Computed values

| Formula | Case | Functional | Remark | Thermochemical onset at 0 K [eV] |
|---|---|---|---|---|
| the gas-phase dissociative electron attachment e⁻ + WOCl2 → WOCl⁻ + Cl | - | CCSD(T)//ωB97X-D3(BJ) | not checked against measurements; some of this molecule's thresholds have a large triples correction; a ground state's spin is unsure | 2.68 |
| gas-phase dissociative attachment (e + CF3CH2 → CH2 + CF3⁻) | parent molecule: 2,2,2-trifluoroethyl radical | CCSD(T)//ωB97X-D3(BJ) | not checked against measurements | 2.81 |
| the gas-phase dissociative electron attachment e⁻ + ReOF2 → ReF2⁻ + O | - | ωB97M-V//ωB97X-D3(BJ) | not checked against measurements | 4.68 |
| S⁻ formation from gaseous WSCl by electron-induced ion-pair dissociation, leaving WCl⁺ | - | CCSD(T)//ωB97X-D3(BJ) | not checked against measurements | 11.46 |
| gas-phase dissociative electron attachment e⁻ + GeHMe3 → GeMe3 + H⁻ | - | r²SCAN-D4//ωB97X-D3(BJ) | not checked against measurements | 2.83 |
| loss of O⁻ from PO(OH)2 on gas-phase electron attachment to leave neutral P(OH)2 | - | B2GP-PLYP-D3(BJ)//ωB97X-D3(BJ) | not checked against measurements | 3.97 |
| gas-phase dissociative ionization e⁻ + i-C3F7CN → CF3CF(CF2)CN⁺ + F + 2 e⁻ | parent molecule: heptafluoroisobutyronitrile | B2GP-PLYP-D3(BJ)//ωB97X-D3(BJ) | this method's mean absolute error is over its lab check's limit | 14.42 |
| the gas-phase dissociative ionization e⁻ + SnOBr → SnBr⁺ + O + 2 e⁻ | - | ωB97M-V//ωB97X-D3(BJ) | not checked against measurements | 10.45 |